According to DFT (PBEsol), La$_2$Au$_3$Al$_4$Ge (P-4m2) has a mean atomic volume of 20.2 A^3/atom.